With r2SCAN+rVV10, we obtain for an unsupported 8-cation-layer HfO2 (112) slab cleaved from the tetragonal P42/nmc phase (2 adsorbed H2O per face per 36 Å² surface unit cell, indices based on a 3.6 × 3.6 × 5.2 Å unit cell) (remark: not checked against measurements; it may have no barrier to the lower form; only metastable) an energy relative to the bulk monoclinic (P21/c) phase and free H2O at 0 K of 239.5 meV per cation and an energy above the lowest structure found for this film of 131 meV per cation.
Calculations on a free-standing (010) film of 6 cation layers cut from antipolar orthorhombic (Pbca) Hf0.5Zr0.5O2 (indexed on a 10.0 × 5.2 × 5.1 Å cell, Hf and Zr in alternate planes, with 5 H2O taken up on each face per 51 Å² cell) with PBEsol on r2SCAN+rVV10 geometries (remark: not checked against measurements) yield an energy relative to the bulk monoclinic (P21/c) phase and free H2O at 0 K of -40.2 meV per cation and an energy of the crystal that it was cut from relative to the bulk monoclinic (P21/c) phase of 40.9 meV per cation.